Computed values

formula & system & method & force pulling the departing fragment back (at 134.2 fs) [eV/Å] & force pulling the departing fragment back (at 172.46 fs) [eV/Å] & force pulling the departing fragment back (at 203.73 fs) [eV/Å] & force pulling the departing fragment back (at 240.24 fs) [eV/Å] \\
\hline
($\bar{1}$11) surface of monoclinic HfO$_{2}$, hydroxylated with 2.3 terminal and 2.3 bridging OH groups per nm², after exchange of OH for F at 4.6 per nm² & recoil ejection of Hf from the surface, kick along the outward normal to the Hf atom, which has 5 Hf-O and 2 Hf-F bonds to the surface and lies 1.19 Å below the highest atom, 1.31 nm² cell at 0 K, one trajectory after a recoil of 22.85 eV, the departing fragment being the kicked atoms with any ligands that hung on them, less any that have broken away & r2SCAN molecular dynamics & 2.11 & -2.99 & 1.52 & 8.46 \\